DFT results

According to r²SCAN on r²SCAN+rVV10 geometries, the reaction Sn-O + HF → Sn-F + H-O of one molecule with one Sn-O bond in SnO₂ glass (for one representative 2.02 Å Sn–O bond, attacked Sn coordinated by 6 O, leaving O by 3 Sn, at 123° and 139° to the breaking bond) (remark: the same calculation in r2SCAN+rVV10 missed its lab check on reaction energies; a learned potential made the glass; other bonds change too; the search is unsure in glasses with a metal; the molecule splits at another bond first; the attacked bond doesn't fully break) has a ΔE_r with respect to the isolated gas molecule and the empty glass host (exothermic if < 0) of 0.11 eV.
According to BEEF-vdW on rev-vdW-DF2 geometries, an ordered monolayer of the thiol C12H23F3S (R-SH → RS* + H*, R = 12,12,12-trifluorododecyl, H* on a surface anion) on adsorbate-free α-Al₂O₃(0001) (2.56 molecules/nm², 1 per cell) (remark: this kind of calculation missed its lab check; such changes were mostly too negative) has a WF shift vs. uncoated substrate (flat-band vacuum-level step) of 1.40 eV.
At the r²SCAN ΔSCF on r²SCAN+rVV10 geometries level, a Zr atom (in C6H17N2OZr; bonded to 2 N and O, and to 2 O of the surface) of the adsorbed product of the step O-Zr(NEtMe)3* + H2O → O-Zr(NEtMe)2(OH)* + HNEtMe (earlier: Zr(NEtMe)4 binds at O-H and loses NEtMe as HNEtMe) on hydroxylated monoclinic ZrO2(-111), with 4.5 bridging OH per nm² (coverage 0.75 per nm²) (remark: not checked against measurements; the product may have lower forms; less sure for a transition metal in a compound) shows a core-level Zr 3d5/2 binding-energy shift (relative to Zr bonded to 4 N in gaseous Zr(NEtMe)4) of 0.44 eV, an initial-state part of the Zr 3d5/2 shift (relative to Zr bonded to 4 N in gaseous Zr(NEtMe)4) of 1.11 eV and a final-state (screening) part of the Zr 3d5/2 shift (relative to Zr bonded to 4 N in gaseous Zr(NEtMe)4) of -0.67 eV.
At the ωB97M-V//r²SCAN+rVV10 level, the etch step CH3F(g) → CH3 (on 1 O) + F (on 1 In and 1 Zn) (CH3F breaking its C-F bond) on clean amorphous InGaZnO₄ surface (1.16 nm² surface cell) (remark: not checked against measurements; one patch of a glass that a learned potential made) shows an activation energy from the adsorbed state of 1.90 eV, a TS energy relative to separated reactants of 1.08 eV and a transition-state energy relative to the final state, E_TS − E_FS of 1.57 eV.